First-principles data

## LaBiS3 (P2_1/m), mobile holes (h⁺)
r²SCAN+SOC results
remark: The undoped crystal's own electrons and holes change the coefficient by 10 μV/K or more up to 10¹⁸ per cm³ at 900 K, and the second set's often at heavier doping and lower temperature too. Those values hang on the gap, and on giving electrons and holes the same relaxation time. r2SCAN usually makes a gap too narrow. HSE06 gives these bands a gap of 1.32 eV
300 K Seebeck coefficient when doped to 1e+18 carriers per cubic centimeter: 604 uV/K
300 K Seebeck coefficient when doped to 1e+19 carriers per cubic centimeter: 406 uV/K
300 K Seebeck coefficient when doped to 1e+20 carriers per cubic centimeter: 209 uV/K
300 K Seebeck coefficient when doped to 1e+21 carriers per cubic centimeter: 42 uV/K